DFT results

[r2SCAN on HSE06 geometries] GaN, V_Ga-Fe_Ga complex, net charge -2, spin quantum number 3, approx. C1 local symmetry: total net spin on iron atoms = 3.94 electrons, total net spin on gallium atoms = 0.12 electrons, total net spin on nitrogen atoms = 1.95 electrons
[HSE06] monoclinic ZrO2 (P21/c), Fe on Zr's site, charge +2, spin 3, about C1 symmetry: total net spin on iron atoms = 3.62 electrons, total net spin on oxygen atoms = 2.42 electrons, total net spin on zirconium atoms = -0.04 electrons